Computed values

rubidium sodium niobium bromide (RbNa$_{2}$NbBr$_{8}$) (P$\bar{1}$) / r²SCAN+rVV10 / calculated bandgap 1.01 eV
SmGa$_{2}$ intermetallic (P6/mmm) / r2SCAN meta-GGA / N_5d(E$_{F}$) of Sm in states/(eV·Sm atom) 0.75 / N_4s(E$_{F}$) of Ga in states/(eV·Ga atom) 0.009 / N_4p(E$_{F}$) of Ga in states/(eV·Ga atom) 0.17
alpha-AgVO$_{3}$ / r²SCAN shifted to the HSE06 gap / photon energy at which the direct absorption coefficient reaches 1 μm⁻¹ 3.36 eV / calculated absorption onset relative to the band gap 0.24 eV / photon energy at which the direct absorption coefficient reaches 10 μm⁻¹ 3.42 eV / optical absorption coefficient for vertical transitions at a wavelength of 589 nm 0.00 per μm / theoretical maximum power conversion efficiency of a 0.5 μm thick solar cell from direct absorption 1.8 %
HfNi9Sn2 (P4/mmm) / r2SCAN meta-GGA / real relative permittivity (n² − k²) at 633 nm -9.6 / optical dielectric constant (imaginary part, 633 nm) 24